Relaxed structures from a DFT study of an adlayer of atomic C on Al-terminated D023-ZrAl3(110)

They can include metastable forms and reference structures, such as a clean host or a free molecule. Learned potentials proposed many of the starting structures, and made any amorphous part.

A slab (Al66C9Zr18), relaxed in rev-vdW-DF2 with the first 48 atoms held:
93
Lattice="12.1265 0 0 -0.2084 12.1247 0 0 0 22.5" pbc="T T F"
Al 6.063 0 6
Al 0.993 1.01 6
Al 8.05 2.021 6
Al 2.979 3.031 6
Al 10.036 4.042 6
Al 4.966 5.052 6
Al -0.104 6.062 6
Al 6.952 7.073 6
Al 1.882 8.083 6
Al 8.938 9.094 6
Al 3.869 10.104 6
Al 10.925 11.114 6
Al 3.529 0.505 7.417
Zr 10.662 1.439 7.417
Zr 5.437 2.602 7.417
Al 0.444 3.537 7.417
Al 7.502 4.546 7.417
Zr 2.508 5.481 7.417
Zr 9.41 6.644 7.417
Al 4.416 7.579 7.417
Al 11.474 8.588 7.417
Zr 6.481 9.523 7.417
Zr 1.256 10.685 7.417
Al 8.389 11.62 7.417
Al 6.063 0 8.834
Al 0.993 1.01 8.834
Al 8.05 2.021 8.834
Al 2.979 3.031 8.834
Al 10.036 4.042 8.834
Al 4.966 5.052 8.834
Al -0.104 6.062 8.834
Al 6.952 7.073 8.834
Al 1.882 8.083 8.834
Al 8.938 9.094 8.834
Al 3.869 10.104 8.834
Al 10.925 11.114 8.834
Zr 3.451 0.581 10.25
Al 10.584 1.516 10.25
Al 5.515 2.525 10.25
Zr 0.522 3.46 10.25
Zr 7.423 4.623 10.25
Al 2.43 5.558 10.25
Al 9.488 6.567 10.25
Zr 4.495 7.502 10.25
Zr 11.396 8.665 10.25
Al 6.403 9.599 10.25
Al 1.334 10.608 10.25
Zr 8.467 11.543 10.25
Al -0.001 6.157 11.392
Al 10.001 4.01 11.514
Al 1.902 8.148 11.476
Al 3.962 10.092 11.458
Al 6.103 0.003 11.604
Al 4.935 5.063 11.585
Al 0.97 0.916 11.725
Al 8.047 2.051 11.654
Al 2.878 3.108 11.841
Al 8.932 9.004 11.766
Al 10.879 11.131 11.812
Al 6.858 6.977 11.881
Al 0.144 3.966 13.001
Zr 2.351 5.82 13.022
Al 8.379 11.877 13.002
Zr 6.564 9.512 13.091
Zr 5.421 2.577 13.172
C 3.986 4.321 13.152
Zr 10.042 6.637 13.211
Zr 1.524 10.375 13.184
Zr 10.809 1.529 13.307
Al 7.642 4.442 13.267
Al 4.174 8.062 13.252
C 0.033 5.973 13.415
C 2.211 8.132 13.534
Al 2.912 1.044 13.693
C 0.954 0.604 13.753
Al 10.805 9.408 13.827
Al 4.345 11.233 13.805
C 5.933 7.283 13.924
C 8.868 8.654 13.969
C 10.15 11.428 13.972
Al 8.006 1.981 14.425
Al 5.315 5.361 14.36
Al 0.549 7.613 14.508
C 8.779 5.501 14.574
Al 7.736 7.154 14.732
C 11.644 3.297 14.819
Al 3.079 3.622 14.871
Al 9.763 3.849 14.898
Al 6.55 11.887 14.95
Al 8.687 10.355 15.076
Al 11.832 11.615 15.13
Al 0.562 5.029 15.316
Al 0.833 1.932 15.355

A slab (Al66C9Zr18), relaxed in rev-vdW-DF2 with the first 48 atoms held:
93
Lattice="12.1265 0 0 -0.2084 12.1247 0 0 0 22.5" pbc="T T F"
Al 6.063 0 6
Al 0.993 1.01 6
Al 8.05 2.021 6
Al 2.979 3.031 6
Al 10.036 4.042 6
Al 4.966 5.052 6
Al -0.104 6.062 6
Al 6.952 7.073 6
Al 1.882 8.083 6
Al 8.938 9.094 6
Al 3.869 10.104 6
Al 10.925 11.114 6
Al 3.529 0.505 7.417
Zr 10.662 1.439 7.417
Zr 5.437 2.602 7.417
Al 0.444 3.537 7.417
Al 7.502 4.546 7.417
Zr 2.508 5.481 7.417
Zr 9.41 6.644 7.417
Al 4.416 7.579 7.417
Al 11.474 8.588 7.417
Zr 6.481 9.523 7.417
Zr 1.256 10.685 7.417
Al 8.389 11.62 7.417
Al 6.063 0 8.834
Al 0.993 1.01 8.834
Al 8.05 2.021 8.834
Al 2.979 3.031 8.834
Al 10.036 4.042 8.834
Al 4.966 5.052 8.834
Al -0.104 6.062 8.834
Al 6.952 7.073 8.834
Al 1.882 8.083 8.834
Al 8.938 9.094 8.834
Al 3.869 10.104 8.834
Al 10.925 11.114 8.834
Zr 3.451 0.581 10.25
Al 10.584 1.516 10.25
Al 5.515 2.525 10.25
Zr 0.522 3.46 10.25
Zr 7.423 4.623 10.25
Al 2.43 5.558 10.25
Al 9.488 6.567 10.25
Zr 4.495 7.502 10.25
Zr 11.396 8.665 10.25
Al 6.403 9.599 10.25
Al 1.334 10.608 10.25
Zr 8.467 11.543 10.25
Al 10.007 3.94 11.422
Al 0.035 6.164 11.404
Al 3.924 10.144 11.512
Al 6.053 0.029 11.58
Al 8.028 1.88 11.613
Al 2.002 8.173 11.58
Al 10.89 11.161 11.696
Al 0.968 0.989 11.812
Al 2.852 3.049 11.779
Al 4.912 5.101 11.823
Al 7.006 7.025 11.903
Al 9.065 8.957 12.022
Al 11.618 8.309 12.935
Al 0.045 4.122 13.036
Al 7.825 4.13 12.974
Zr 5.325 2.647 13.099
Zr 2.417 5.792 13.1
Zr 9.827 6.176 13.112
Al 4.398 7.765 13.109
Zr 6.504 9.651 13.085
Zr 1.266 10.517 13.116
Zr 10.665 1.589 13.194
C -0.01 6.286 13.491
Al 8.652 11.594 13.499
Al 3.14 0.75 13.616
C 2.595 8.371 13.813
C 6.185 7.513 13.892
C 0.99 0.561 13.962
C 4.538 4.681 13.975
C 8.494 9.658 13.969
Al 3.802 10.134 14.175
Al 5.861 0.075 14.253
Al 7.904 1.808 14.431
Al 6.174 5.636 14.506
C 8.253 5.387 14.551
Al 8.001 7.641 14.589
C 11.932 9.48 14.608
Al 3.053 3.541 14.687
Al 11.372 11.478 14.702
C 11.495 3.484 14.868
Al 1.065 7.896 15.008
Al 10.051 9.012 14.999
Al 0.878 2.195 15.109
Al 9.51 3.774 15.089
Al 0.374 5.279 15.293

A slab (Al66C9Zr18), relaxed in rev-vdW-DF2 with the first 48 atoms held:
93
Lattice="12.1265 0 0 -0.2084 12.1247 0 0 0 22.5" pbc="T T F"
Al 6.063 0 6
Al 0.993 1.01 6
Al 8.05 2.021 6
Al 2.979 3.031 6
Al 10.036 4.042 6
Al 4.966 5.052 6
Al -0.104 6.062 6
Al 6.952 7.073 6
Al 1.882 8.083 6
Al 8.938 9.094 6
Al 3.869 10.104 6
Al 10.925 11.114 6
Al 3.529 0.505 7.417
Zr 10.662 1.439 7.417
Zr 5.437 2.602 7.417
Al 0.444 3.537 7.417
Al 7.502 4.546 7.417
Zr 2.508 5.481 7.417
Zr 9.41 6.644 7.417
Al 4.416 7.579 7.417
Al 11.474 8.588 7.417
Zr 6.481 9.523 7.417
Zr 1.256 10.685 7.417
Al 8.389 11.62 7.417
Al 6.063 0 8.834
Al 0.993 1.01 8.834
Al 8.05 2.021 8.834
Al 2.979 3.031 8.834
Al 10.036 4.042 8.834
Al 4.966 5.052 8.834
Al -0.104 6.062 8.834
Al 6.952 7.073 8.834
Al 1.882 8.083 8.834
Al 8.938 9.094 8.834
Al 3.869 10.104 8.834
Al 10.925 11.114 8.834
Zr 3.451 0.581 10.25
Al 10.584 1.516 10.25
Al 5.515 2.525 10.25
Zr 0.522 3.46 10.25
Zr 7.423 4.623 10.25
Al 2.43 5.558 10.25
Al 9.488 6.567 10.25
Zr 4.495 7.502 10.25
Zr 11.396 8.665 10.25
Al 6.403 9.599 10.25
Al 1.334 10.608 10.25
Zr 8.467 11.543 10.25
Al 10.067 4.039 11.433
Al -0.019 6.171 11.42
Al 3.952 10.123 11.535
Al 8.019 1.91 11.57
Al 2.001 8.219 11.603
Al 5.841 12.103 11.614
Al 2.936 3.04 11.687
Al 10.928 11.169 11.654
Al 4.833 5.064 11.813
Al 9.009 9.026 11.763
Al 6.948 6.917 11.932
Al 0.994 1.039 11.954
Al 7.841 4.228 12.845
Al 11.531 8.432 12.905
Zr 5.458 2.591 13.137
Zr 2.344 5.87 13.136
Zr 9.709 6.429 13.05
Zr 10.605 1.715 13.2
Al 0.034 4.213 13.208
Zr 1.25 10.551 13.202
Al 3.553 0.494 13.29
Al 4.516 7.617 13.253
Zr 6.671 9.388 13.264
Al 8.627 11.499 13.37
C -0.092 6.341 13.489
C 4.189 4.651 13.843
C 2.563 8.23 13.854
C 0.487 0.613 14.002
C 6.348 7.104 14.062
Al 3.858 9.967 14.204
Al 5.901 11.966 14.292
Al 7.845 1.799 14.355
Al 2.944 3.204 14.426
Al 5.905 5.225 14.604
Al 9.591 9.226 14.63
C 11.733 9.465 14.622
Al 11.1 11.363 14.603
C 7.204 3.698 14.661
C 11.211 3.492 14.904
Al 9.218 4.089 15.044
Al 0.874 7.853 14.993
Al 0.639 2.258 15.148
C 9.421 6.039 15.235
Al 7.959 7.334 15.232
Al 11.385 5.662 15.367

A slab (Al66C12Zr18), relaxed in rev-vdW-DF2 with the first 48 atoms held:
96
Lattice="12.1265 0 0 -0.2084 12.1247 0 0 0 22.5" pbc="T T F"
Al 6.063 0 6
Al 0.993 1.01 6
Al 8.05 2.021 6
Al 2.979 3.031 6
Al 10.036 4.042 6
Al 4.966 5.052 6
Al -0.104 6.062 6
Al 6.952 7.073 6
Al 1.882 8.083 6
Al 8.938 9.094 6
Al 3.869 10.104 6
Al 10.925 11.114 6
Al 3.529 0.505 7.417
Zr 10.662 1.439 7.417
Zr 5.437 2.602 7.417
Al 0.444 3.537 7.417
Al 7.502 4.546 7.417
Zr 2.508 5.481 7.417
Zr 9.41 6.644 7.417
Al 4.416 7.579 7.417
Al 11.474 8.588 7.417
Zr 6.481 9.523 7.417
Zr 1.256 10.685 7.417
Al 8.389 11.62 7.417
Al 6.063 0 8.834
Al 0.993 1.01 8.834
Al 8.05 2.021 8.834
Al 2.979 3.031 8.834
Al 10.036 4.042 8.834
Al 4.966 5.052 8.834
Al -0.104 6.062 8.834
Al 6.952 7.073 8.834
Al 1.882 8.083 8.834
Al 8.938 9.094 8.834
Al 3.869 10.104 8.834
Al 10.925 11.114 8.834
Zr 3.451 0.581 10.25
Al 10.584 1.516 10.25
Al 5.515 2.525 10.25
Zr 0.522 3.46 10.25
Zr 7.423 4.623 10.25
Al 2.43 5.558 10.25
Al 9.488 6.567 10.25
Zr 4.495 7.502 10.25
Zr 11.396 8.665 10.25
Al 6.403 9.599 10.25
Al 1.334 10.608 10.25
Zr 8.467 11.543 10.25
Al 5.817 12.019 11.437
Al 8.131 2.101 11.506
Al -0.062 6.111 11.517
Al 3.849 10.05 11.5
Al 6.893 7.08 11.562
Al 1.867 8.101 11.62
Al 10.043 4.094 11.658
Al 8.899 9.121 11.691
Al 10.889 11.113 11.668
Al 0.947 0.99 11.825
Al 4.866 4.987 11.836
Al 2.895 3.039 11.877
Zr 5.691 2.156 13.044
Al 4.363 7.674 12.986
Al 0.307 3.732 13.106
Al 7.231 4.493 13.143
Zr 2.317 5.666 13.12
Zr 9.132 6.572 13.122
Zr 6.46 9.637 13.073
Al 8.041 12.057 13.081
Zr 10.559 1.596 13.196
Zr 1.23 10.482 13.179
C 6.041 11.89 13.488
Al 10.828 8.78 13.561
Al 3.984 11.798 13.609
C 2.518 8.165 13.692
C 10.557 4.259 13.776
C 5.291 4.462 13.842
C 8.789 8.835 13.776
C 0.61 0.56 13.851
C 2.126 3.55 13.906
Al 11.67 6.015 14.197
Al 2.169 1.593 14.38
C 5.576 8.021 14.622
C 9.546 0.041 14.725
C 4.165 1.441 14.776
Al 3.898 3.44 14.75
C 7.883 5.804 14.84
Al 5.891 6.047 14.803
C -0.068 9.699 14.804
Al 11.259 11.483 14.786
Al 3.87 9.284 14.906
Al 1.041 8.089 15.008
Al 9.102 4.171 15.147
Al 7.6 7.94 15.202
Al 8.679 10.299 15.211
Al 5.9 0.521 15.436
Al 8.323 1.601 15.445

A slab (Al66C12Zr18), relaxed in rev-vdW-DF2 with the first 48 atoms held:
96
Lattice="12.1265 0 0 -0.2084 12.1247 0 0 0 22.5" pbc="T T F"
Al 6.063 0 6
Al 0.993 1.01 6
Al 8.05 2.021 6
Al 2.979 3.031 6
Al 10.036 4.042 6
Al 4.966 5.052 6
Al -0.104 6.062 6
Al 6.952 7.073 6
Al 1.882 8.083 6
Al 8.938 9.094 6
Al 3.869 10.104 6
Al 10.925 11.114 6
Al 3.529 0.505 7.417
Zr 10.662 1.439 7.417
Zr 5.437 2.602 7.417
Al 0.444 3.537 7.417
Al 7.502 4.546 7.417
Zr 2.508 5.481 7.417
Zr 9.41 6.644 7.417
Al 4.416 7.579 7.417
Al 11.474 8.588 7.417
Zr 6.481 9.523 7.417
Zr 1.256 10.685 7.417
Al 8.389 11.62 7.417
Al 6.063 0 8.834
Al 0.993 1.01 8.834
Al 8.05 2.021 8.834
Al 2.979 3.031 8.834
Al 10.036 4.042 8.834
Al 4.966 5.052 8.834
Al -0.104 6.062 8.834
Al 6.952 7.073 8.834
Al 1.882 8.083 8.834
Al 8.938 9.094 8.834
Al 3.869 10.104 8.834
Al 10.925 11.114 8.834
Zr 3.451 0.581 10.25
Al 10.584 1.516 10.25
Al 5.515 2.525 10.25
Zr 0.522 3.46 10.25
Zr 7.423 4.623 10.25
Al 2.43 5.558 10.25
Al 9.488 6.567 10.25
Zr 4.495 7.502 10.25
Zr 11.396 8.665 10.25
Al 6.403 9.599 10.25
Al 1.334 10.608 10.25
Zr 8.467 11.543 10.25
Al 6.133 0.071 11.421
Al -0.1 6.029 11.428
Al 1.932 8.087 11.396
Al 8.118 2.061 11.5
Al 3.801 10.084 11.466
Al 10.021 4.04 11.578
Al 6.963 7.138 11.722
Al 10.881 11.045 11.74
Al 1.031 0.966 11.766
Al 8.86 9.07 11.82
Al 2.896 3.06 11.89
Al 4.936 5.035 11.895
Zr 10.719 1.628 13.02
Zr 5.774 2.341 13.137
Zr 2.265 5.673 13.103
Zr 9.733 6.483 13.065
Zr 6.185 9.9 13.106
Zr 1.344 10.592 13.139
Al 8.278 11.793 13.098
Al 4.175 0.009 13.217
Al 7.365 4.63 13.247
Al 0.114 8.041 13.229
Al 3.932 8.05 13.348
Al 0.052 4.055 13.426
C 6.352 0.043 13.463
C 0.03 6.067 13.485
C 3.572 10.166 13.545
C 10.124 3.739 13.707
C 0.596 0.517 13.834
C 2.014 3.578 13.893
C 5.267 4.585 13.942
Al 10.171 9.32 14.273
Al 2.085 1.643 14.371
C 8.227 9.955 14.439
Al 8.564 2.469 14.548
C 9.478 0.653 14.632
C 7.914 6.109 14.581
Al 7.626 8.088 14.592
C 4.104 1.491 14.702
Al 3.822 3.508 14.726
C 5.528 8.176 14.662
Al 5.875 6.239 14.752
Al 11.033 11.717 14.822
Al 5.63 0.239 15.442
Al 9.331 4.848 15.386
Al 11.601 6.408 15.412
Al 4.444 9.794 15.408
Al 7.965 11.601 15.643

A slab (Al66C12Zr18), relaxed in rev-vdW-DF2 with the first 48 atoms held:
96
Lattice="12.1265 0 0 -0.2084 12.1247 0 0 0 22.5" pbc="T T F"
Al 6.063 0 6
Al 0.993 1.01 6
Al 8.05 2.021 6
Al 2.979 3.031 6
Al 10.036 4.042 6
Al 4.966 5.052 6
Al -0.104 6.062 6
Al 6.952 7.073 6
Al 1.882 8.083 6
Al 8.938 9.094 6
Al 3.869 10.104 6
Al 10.925 11.114 6
Al 3.529 0.505 7.417
Zr 10.662 1.439 7.417
Zr 5.437 2.602 7.417
Al 0.444 3.537 7.417
Al 7.502 4.546 7.417
Zr 2.508 5.481 7.417
Zr 9.41 6.644 7.417
Al 4.416 7.579 7.417
Al 11.474 8.588 7.417
Zr 6.481 9.523 7.417
Zr 1.256 10.685 7.417
Al 8.389 11.62 7.417
Al 6.063 0 8.834
Al 0.993 1.01 8.834
Al 8.05 2.021 8.834
Al 2.979 3.031 8.834
Al 10.036 4.042 8.834
Al 4.966 5.052 8.834
Al -0.104 6.062 8.834
Al 6.952 7.073 8.834
Al 1.882 8.083 8.834
Al 8.938 9.094 8.834
Al 3.869 10.104 8.834
Al 10.925 11.114 8.834
Zr 3.451 0.581 10.25
Al 10.584 1.516 10.25
Al 5.515 2.525 10.25
Zr 0.522 3.46 10.25
Zr 7.423 4.623 10.25
Al 2.43 5.558 10.25
Al 9.488 6.567 10.25
Zr 4.495 7.502 10.25
Zr 11.396 8.665 10.25
Al 6.403 9.599 10.25
Al 1.334 10.608 10.25
Zr 8.467 11.543 10.25
Al 3.852 10.069 11.448
Al -0.066 6.013 11.532
Al 5.847 12.081 11.492
Al 8.095 2.04 11.626
Al 6.884 7.084 11.646
Al 1.869 8.037 11.552
Al 10.015 3.997 11.711
Al 8.971 9.193 11.695
Al 4.885 5.004 11.801
Al 0.982 0.898 11.853
Al 2.84 3.035 11.855
Al 10.851 11.049 11.851
Zr 5.45 2.297 13.001
Al 4.311 7.659 12.988
C 7.883 8.235 12.972
Al 11.524 8.331 13.042
Al 0.285 3.678 13.138
Zr 2.355 5.641 13.119
Zr 9.267 6.509 13.085
Zr 6.214 9.65 13.108
Zr 10.57 1.369 13.179
Zr 1.532 10.338 13.194
Al 8.049 11.922 13.191
Al 7.18 4.47 13.293
C 2.411 7.981 13.59
C 6.036 11.917 13.578
Al 4.005 11.834 13.665
C 10.582 4.371 13.774
C 5.152 4.565 13.846
C 9.826 11.313 13.849
C 0.817 0.444 13.866
C 2.104 3.528 13.928
Al 11.8 5.935 14.345
Al 2.233 1.605 14.404
Al 8.028 2.147 14.618
C 5.451 8.031 14.696
C -0.153 9.426 14.693
Al 9.793 9.453 14.748
C 4.175 1.507 14.844
C 7.835 5.877 14.822
Al 11.572 11.345 14.763
Al 3.837 3.532 14.908
Al 5.819 6.064 14.918
Al 7.616 7.949 14.951
Al 3.641 9.008 15.127
Al 9.145 4.39 15.163
Al 1.171 8.012 15.228
Al 5.986 0.786 15.393

A slab (Al66C15Zr18), relaxed in rev-vdW-DF2 with the first 48 atoms held:
99
Lattice="12.1265 0 0 -0.2084 12.1247 0 0 0 22.5" pbc="T T F"
Al 6.063 0 6
Al 0.993 1.01 6
Al 8.05 2.021 6
Al 2.979 3.031 6
Al 10.036 4.042 6
Al 4.966 5.052 6
Al -0.104 6.062 6
Al 6.952 7.073 6
Al 1.882 8.083 6
Al 8.938 9.094 6
Al 3.869 10.104 6
Al 10.925 11.114 6
Al 3.529 0.505 7.417
Zr 10.662 1.439 7.417
Zr 5.437 2.602 7.417
Al 0.444 3.537 7.417
Al 7.502 4.546 7.417
Zr 2.508 5.481 7.417
Zr 9.41 6.644 7.417
Al 4.416 7.579 7.417
Al 11.474 8.588 7.417
Zr 6.481 9.523 7.417
Zr 1.256 10.685 7.417
Al 8.389 11.62 7.417
Al 6.063 0 8.834
Al 0.993 1.01 8.834
Al 8.05 2.021 8.834
Al 2.979 3.031 8.834
Al 10.036 4.042 8.834
Al 4.966 5.052 8.834
Al -0.104 6.062 8.834
Al 6.952 7.073 8.834
Al 1.882 8.083 8.834
Al 8.938 9.094 8.834
Al 3.869 10.104 8.834
Al 10.925 11.114 8.834
Zr 3.451 0.581 10.25
Al 10.584 1.516 10.25
Al 5.515 2.525 10.25
Zr 0.522 3.46 10.25
Zr 7.423 4.623 10.25
Al 2.43 5.558 10.25
Al 9.488 6.567 10.25
Zr 4.495 7.502 10.25
Zr 11.396 8.665 10.25
Al 6.403 9.599 10.25
Al 1.334 10.608 10.25
Zr 8.467 11.543 10.25
Al 6.07 0.031 11.536
Al 8.068 2.047 11.528
Al 10.05 4.055 11.502
Al 4.976 5.036 11.547
Al 1.92 8.146 11.502
Al 3.877 10.123 11.532
Al 0.971 1.018 11.575
Al -0.014 6.086 11.63
Al 8.9 9.063 11.594
Al 2.896 2.924 11.715
Al 6.88 6.993 11.731
Al 10.824 11.027 11.743
Zr 10.627 1.364 13.082
Zr 5.315 2.644 13.114
Zr 2.595 5.36 13.06
Zr 9.294 6.548 13.136
Zr 6.366 9.399 13.074
Zr 1.149 10.718 13.054
Al 11.983 8.137 13.532
Al 7.918 0.176 13.737
Al 11.777 4.157 13.678
C 3.206 3.263 13.778
C 0.529 6.044 13.785
C 7.076 7.246 13.787
C 11.132 11.384 13.792
Al 3.953 11.964 13.763
Al 8.182 3.902 13.884
Al 3.654 8.259 13.878
Al 5.707 5.886 14.235
C 5.946 0.738 14.39
Al 1.895 1.97 14.391
C 1.675 8.869 14.432
Al 9.828 10.12 14.437
C 8.79 1.947 14.525
C 4.555 10.026 14.517
C 9.961 4.821 14.595
C 10.176 8.104 14.62
C 12.035 2.311 14.742
C 3.702 6.33 14.74
C 7.825 10.371 14.713
C 2.053 12.113 14.742
C 6.228 3.966 14.761
Al 8.162 8.354 15.022
Al 0.224 0.269 15.186
Al 1.751 6.979 15.237
Al 6.922 2.185 15.408
Al 4.102 4.213 15.378
Al 11.069 6.369 15.386
Al 2.69 10.325 15.412
Al 6.041 11.06 15.384
Al 10.265 2.955 15.456

A slab (Al66C15Zr18), relaxed in rev-vdW-DF2 with the first 48 atoms held:
99
Lattice="12.1265 0 0 -0.2084 12.1247 0 0 0 22.5" pbc="T T F"
Al 6.063 0 6
Al 0.993 1.01 6
Al 8.05 2.021 6
Al 2.979 3.031 6
Al 10.036 4.042 6
Al 4.966 5.052 6
Al -0.104 6.062 6
Al 6.952 7.073 6
Al 1.882 8.083 6
Al 8.938 9.094 6
Al 3.869 10.104 6
Al 10.925 11.114 6
Al 3.529 0.505 7.417
Zr 10.662 1.439 7.417
Zr 5.437 2.602 7.417
Al 0.444 3.537 7.417
Al 7.502 4.546 7.417
Zr 2.508 5.481 7.417
Zr 9.41 6.644 7.417
Al 4.416 7.579 7.417
Al 11.474 8.588 7.417
Zr 6.481 9.523 7.417
Zr 1.256 10.685 7.417
Al 8.389 11.62 7.417
Al 6.063 0 8.834
Al 0.993 1.01 8.834
Al 8.05 2.021 8.834
Al 2.979 3.031 8.834
Al 10.036 4.042 8.834
Al 4.966 5.052 8.834
Al -0.104 6.062 8.834
Al 6.952 7.073 8.834
Al 1.882 8.083 8.834
Al 8.938 9.094 8.834
Al 3.869 10.104 8.834
Al 10.925 11.114 8.834
Zr 3.451 0.581 10.25
Al 10.584 1.516 10.25
Al 5.515 2.525 10.25
Zr 0.522 3.46 10.25
Zr 7.423 4.623 10.25
Al 2.43 5.558 10.25
Al 9.488 6.567 10.25
Zr 4.495 7.502 10.25
Zr 11.396 8.665 10.25
Al 6.403 9.599 10.25
Al 1.334 10.608 10.25
Zr 8.467 11.543 10.25
Al 6.115 0.082 11.528
Al 1.063 1.032 11.507
Al 10.087 4.11 11.511
Al -0.1 6.09 11.522
Al 10.901 11.102 11.534
Al 4.942 5.015 11.603
Al 8.928 9.091 11.621
Al 3.884 10.106 11.601
Al 8.21 1.938 11.729
Al 1.894 8.152 11.7
Al 2.978 2.917 11.785
Al 6.8 7.143 11.854
Zr 9.278 6.586 13.047
Zr 1.016 10.802 13.032
Zr 10.982 1.479 13.077
Zr 2.371 5.289 13.114
Al 8.885 11.602 13.135
Zr 5.451 2.416 13.177
Al 4.325 7.801 13.217
Zr 6.453 9.984 13.239
C 5.9 0.288 13.553
Al 8.115 3.91 13.593
Al 11.852 7.869 13.597
C 11.003 11.425 13.623
C 1.491 8.744 13.707
C 4.282 9.747 13.732
C 8.816 1.776 13.84
Al 3.842 11.751 13.752
C 3.183 3.081 13.852
C 7.06 7.485 13.889
Al 11.875 4.188 13.998
Al 1.803 1.721 14.306
C 9.902 4.783 14.395
C 0.616 5.985 14.486
C 3.955 6.242 14.539
Al 6.032 6.018 14.572
C 6.31 4.013 14.745
Al 8.329 8.616 14.812
C 8.148 10.622 14.752
C 2.002 11.832 14.759
Al 7.369 0.332 14.934
C 11.964 2.243 14.878
C 10.239 8.123 14.87
Al 4.266 4.269 14.978
Al 2.685 9.787 15.02
Al 2.144 7.217 15.118
Al 10.276 10.237 15.114
Al 0.088 0.069 15.43
Al 9.963 2.89 15.358
Al 10.875 6.276 15.412
Al 7.373 2.678 15.987

A slab (Al66Zr18), relaxed in rev-vdW-DF2 with the first 48 atoms held:
84
Lattice="12.1265 0 0 -0.2084 12.1247 0 0 0 22.5" pbc="T T F"
Al 6.063 0 6
Al 0.993 1.01 6
Al 8.05 2.021 6
Al 2.979 3.031 6
Al 10.036 4.042 6
Al 4.966 5.052 6
Al -0.104 6.062 6
Al 6.952 7.073 6
Al 1.882 8.083 6
Al 8.938 9.094 6
Al 3.869 10.104 6
Al 10.925 11.114 6
Al 3.529 0.505 7.417
Zr 10.662 1.439 7.417
Zr 5.437 2.602 7.417
Al 0.444 3.537 7.417
Al 7.502 4.546 7.417
Zr 2.508 5.481 7.417
Zr 9.41 6.644 7.417
Al 4.416 7.579 7.417
Al 11.474 8.588 7.417
Zr 6.481 9.523 7.417
Zr 1.256 10.685 7.417
Al 8.389 11.62 7.417
Al 6.063 0 8.834
Al 0.993 1.01 8.834
Al 8.05 2.021 8.834
Al 2.979 3.031 8.834
Al 10.036 4.042 8.834
Al 4.966 5.052 8.834
Al -0.104 6.062 8.834
Al 6.952 7.073 8.834
Al 1.882 8.083 8.834
Al 8.938 9.094 8.834
Al 3.869 10.104 8.834
Al 10.925 11.114 8.834
Zr 3.451 0.581 10.25
Al 10.584 1.516 10.25
Al 5.515 2.525 10.25
Zr 0.522 3.46 10.25
Zr 7.423 4.623 10.25
Al 2.43 5.558 10.25
Al 9.488 6.567 10.25
Zr 4.495 7.502 10.25
Zr 11.396 8.665 10.25
Al 6.403 9.599 10.25
Al 1.334 10.608 10.25
Zr 8.467 11.543 10.25
Al 6.063 0 11.586
Al 8.05 2.021 11.586
Al 10.036 4.042 11.586
Al -0.104 6.062 11.586
Al 1.882 8.083 11.586
Al 3.869 10.104 11.587
Al 1.006 1.024 11.721
Al 2.967 3.018 11.721
Al 4.979 5.065 11.721
Al 6.939 7.06 11.721
Al 8.951 9.107 11.721
Al 10.912 11.101 11.72
Zr 10.654 1.447 13.049
Zr 5.445 2.595 13.049
Zr 2.501 5.489 13.049
Zr 9.418 6.636 13.049
Zr 6.473 9.531 13.049
Zr 1.264 10.677 13.049
Al 3.466 0.566 13.416
Al 0.506 3.476 13.416
Al 7.44 4.607 13.417
Al 4.478 7.518 13.416
Al 11.412 8.649 13.418
Al 8.452 11.559 13.418
Al 6.064 0 14.237
Al 8.05 2.02 14.237
Al 10.036 4.042 14.238
Al -0.104 6.063 14.237
Al 1.881 8.083 14.237
Al 3.869 10.104 14.238
Al 1.002 1.02 14.542
Al 2.97 3.022 14.542
Al 4.975 5.062 14.542
Al 6.942 7.063 14.541
Al 8.948 9.103 14.543
Al 10.915 11.104 14.543
